DFT results

| Compound | Symmetry | Case | Method | Remark | Result | observed |
|---|---|---|---|---|---|---|
| BP | P63/mmc | sheet, 2 layers | rev-vdW-DF2 | - | electron affinity 4.92 eV | - |
| Ru<sub>2</sub>Pt | Immm | - | GGA-PBE | - | enthalpy of formation 0.01 eV per atom | - |
| HfPdSi | Pnma | (001) surface, 11.4 Å film | GGA-PBE | - | ⟨d<sub>NN</sub>⟩ 2.578 Å; z<sub>max</sub> − z<sub>min</sub> of the slab's atomic positions 9.985 Å; shortest interatomic distance d<sub>min</sub> 2.468 Å | - |
| Sb<sub>2</sub>Ge<sub>3</sub>O<sub>9</sub> | - | aluminum substituting for germanium (Al<sub>Ge</sub>) in a sheet, 1-in-6 replacement | HSE06@PBE | - | ionization potential 7.25 eV | - |
| chalcopyrite AgGaSe2 | I-42d | - | GGA-PBEsol | - | a 5.916 Å; cell parameter along the c axis 11.10 Å; mass per unit volume 5.735 g/cc; ⟨d<sub>NN</sub>⟩ 2.469 Å; avg. distance from Ag to its 4 NNs 2.601 Å | a = 5.985, c = 10.9 Å (chalcopyrite, 298 K), density 5.84 g/cm³ (chalcopyrite, X-ray) |
| Ti<sub>2</sub>CN | P-3m1 | (10-10) facet, thickness t = 10.4 Å | PET-OMat-S (machine-learned potential) | - | surface formation energy 2.25 J m⁻² | - |
| Al<sub>5</sub>P<sub>2</sub>As<sub>3</sub> | I-4m2 | (100) facet, thickness t = 5.9 Å | r²SCAN | - | ⟨d<sub>NN</sub>⟩ 2.383 Å; z<sub>max</sub> − z<sub>min</sub> of the slab's atomic positions 4.438 Å; shortest interatomic distance d<sub>min</sub> 2.332 Å | - |
| B27 titanium monosilicide | - | - | vdW-DF-C09 | doubtful: it includes the strain energy of another functional's geometry | enthalpy of formation -0.82 eV per atom | formation enthalpy -164.6 kJ/mol (298 K) |
| Ge<sub>7</sub>Si<sub>5</sub> | Cm | - | SevenNet-0 (machine-learned potential) | - | Hill shear modulus 29.99 GPa; Young's modulus E in the Hill approximation 78.26 GPa; Hill-averaged Poisson ratio 0.305; empirical-model Hv 4.529 GPa | - |
| Ru2Rh | C2/m | (001) surface, 18.4 Å film | optB88-vdW | - | workfunction 5.30 eV | - |
| β-disodium disulfide | - | (11-20) facet, thickness t = 9.0 Å | GGA-PBE | - | ⟨d<sub>NN</sub>⟩ 2.470 Å; z<sub>max</sub> − z<sub>min</sub> of the slab's atomic positions 6.764 Å; shortest interatomic distance d<sub>min</sub> 2.164 Å | - |
| TiNbSi2 | Immm | - | PET-OMat-S (machine-learned potential) | - | frequency of the lowest Γ-point optical mode (negative values denote imaginary frequencies) 60.16 1/cm | - |